Calculated properties

Zn$_2$SSe in #160, Mg replacing Zn (next to 3 S and 1 Se), 1 in 14
functional: HSE06@PBE
calculated largest eigenvalue gap in the neighborhood of the Fermi level: 2.617 eV
calculated E$_{gap}$ (HOMO-LUMO): 2.617 eV

Cs3HF2 in Immm, neutral O interstitial, 30-atom cell
functional: PBEsol
largest displacement magnitude among host-lattice atoms: 0.940 angstrom

HfSiC$_2$ in #156
functional: PBEsol
electron effective mass: 0.32 m₀

B2 CoAl in Pm-3m
functional: AM05
remark: doubtful
near-Fermi-level density of states (DOS, window half-width ≈ 0.4 eV): 0.473 states/eV per atom

In2AlN3 in P3m1, neutral In vacancy (site 2 of 2), 24-atom cell
functional: PBE
calculated E$_{gap}$ (HOMO-LUMO): 0.172 eV

GeSiO$_4$ in #5, neutral F at an interstitial site, 36-atom cell, from the pure elements
functional: r2SCAN
ΔE$_f$: 0.09 eV

CdZnS$_2$ in #156, (11-20) surface, 5.9 Å film
functional: revPBE
ionisation energy: 6.07 eV

NbWMo2S8 in Pmm2, neutral Li interstitial, 24-atom cell
functional: GFN1-xTB (tight binding)
remark: doubtful: the cells may differ in a second way, such as a distortion that only some of them made, so their differences needn't come from the stated change
near-Fermi-level density of states (DOS, window half-width ≈ 0.4 eV): 0.325 states/eV per atom

Zn$_4$S$_3$O in #156
functional: PBE
calculated band-gap energy: 0.85 eV

AgCuIn$_4$ in #97, (100) surface, 10.3 Å film
functional: r2SCAN
work function: 3.99 eV

rock-salt chromium nitride in #225, (110) surface, 7.2 Å film
functional: PBEsol
remark: not the ground state; doubtful
work function: 4.66 eV

GeSi$_2$N$_4$ in #11, (010) surface, 4.4 Å film
functional: PET-OMAD-S (machine-learned potential)
surface energy: 2.66 J/m2